First-principles data

Compound  Symmetry  System  Functional  Remark  Result
ZnTe  F-43m  in tension along [100], other stresses relaxed  r2SCAN  past the first instability in r2SCAN  smallest Christoffel matrix eigenvalue ρv² over all directions at 30% tensile strain 0.7 GPa; smallest Christoffel matrix eigenvalue ρv² over all directions at 32.5% tensile strain -2.9 GPa; smallest Christoffel matrix eigenvalue ρv² over all directions at 37.5% tensile strain -11.0 GPa
palladium (Pd)  Fm3̄m  under [100] uniaxial tensile stress  r2SCAN  a lower, probably false magnetic state was set aside; past the first instability in r2SCAN  smallest Christoffel matrix eigenvalue ρv² over all directions at 7.5% tensile strain -1.6 GPa; smallest Christoffel matrix eigenvalue ρv² over all directions at 10% tensile strain -3.6 GPa; smallest Christoffel matrix eigenvalue ρv² over all directions at 12.5% tensile strain -5.8 GPa; smallest Christoffel matrix eigenvalue ρv² over all directions at 20% tensile strain -12.1 GPa; smallest Christoffel matrix eigenvalue ρv² over all directions at 30% tensile strain -30.7 GPa
scandium trialuminide (Al₃Sc)  Pm3̄m  L12, balanced biaxial stretching of the (111) plane (equal strains), normal direction free to relax  r2SCAN  -  effective elastic constant of the slowest sound wave at a biaxial strain of 8% 34.8 GPa; effective elastic constant of the slowest sound wave at a biaxial strain of 10% 21.1 GPa